We ran ωB97X-D3(BJ) on gaseous SnCl3I⁻ (doublet, anion of: trichloroiodotin) and found that its shortest Sn–Cl bond length (central atom to ligand) is 2.389 angstrom, its longest centre–ligand distance r_max(Sn–Cl) is 2.460 angstrom, its Sn–I distance is 2.884 angstrom, its angle between two Sn–Cl bonds is 100 °, its θ_min(Cl–Sn–I) is 102 ° and its ∠(Cl–Sn–I)_max is 145 °.
We ran ωB97X-D3(BJ) on gaseous SnCl3(OtBu)⁻ (doublet, anion of: (tert-butoxo)trichlorotin) and found that its shortest Sn–Cl bond length (central atom to ligand) is 2.407 angstrom, its longest centre–ligand distance r_max(Sn–Cl) is 2.538 angstrom, its Sn–O distance is 1.979 angstrom, its smallest Cl–Sn–Cl bond angle is 100 °, its max. bond angle Cl-Sn-Cl is 149 ° and its θ_min(Cl–Sn–O) is 94 °.
We ran ωB97X-D3(BJ) on gaseous SnCl4(py) (name: tetrachloro(pyridine)tin) and found that its shortest Sn–Cl bond length (central atom to ligand) is 2.315 angstrom, its longest centre–ligand distance r_max(Sn–Cl) is 2.328 angstrom, its Sn–N distance is 2.351 angstrom, its smallest Cl–Sn–Cl bond angle is 96 °, its max. bond angle Cl-Sn-Cl is 119 ° and its θ_min(Cl–Sn–N) is 83 °.
We ran ωB97X-D3(BJ) on gaseous SnCl2(AsH3)⁻ (doublet, in loosely held pieces, anion of: (arsine)dichlorotin) and found that its shortest Sn–Cl interatomic distance is 2.477 angstrom and its Sn–As distance is 3.650 angstrom.
When gaseous SnCl2(PMe3)⁻ (doublet, anion of: dichloro(trimethylphosphine)tin) is calculated with ωB97X-D3(BJ), the shortest Sn–Cl bond length (central atom to ligand) is 2.684 angstrom, the longest centre–ligand distance r_max(Sn–Cl) is 2.897 angstrom, the Sn–P distance is 2.618 angstrom, the angle between two Sn–Cl bonds is 155 °, the θ_min(Cl–Sn–P) is 72 ° and the ∠(Cl–Sn–P)_max is 83 °.
We ran PBE0-D3(BJ) on gaseous SnCl3(NiPr2) and found that its shortest Sn-Cl distance, centre to ligand is 2.308 angstrom, its longest tin-chlorine distance from centre to ligand is 2.323 angstrom, its d(Sn-N), centre to ligand is 1.987 angstrom, its partial charge on the central Sn from IAO population analysis is 1.32 e and its central-atom Sn charge from Bader charge analysis is 2.08 e.
When gaseous SnCl3(acac)⁻ (doublet, anion of: (acetylacetonato)trichlorotin) is calculated with ωB97X-D3(BJ), the shortest Sn–Cl bond length (central atom to ligand) is 2.446 angstrom, the longest centre–ligand distance r_max(Sn–Cl) is 2.504 angstrom, the shortest Sn–O bond length (central atom to ligand) is 2.099 angstrom, the longest centre–ligand distance r_max(Sn–O) is 2.287 angstrom, the smallest Cl–Sn–Cl bond angle is 96 ° and the max. bond angle Cl-Sn-Cl is 167 °.
We ran PBE0-D3(BJ) on gaseous SnCl3(NEt2) and found that its shortest Sn-Cl distance, centre to ligand is 2.304 angstrom, its longest tin-chlorine distance from centre to ligand is 2.321 angstrom, its d(Sn-N), centre to ligand is 2.004 angstrom, its partial charge on the central Sn from IAO population analysis is 1.32 e and its central-atom Sn charge from Bader charge analysis is 2.07 e.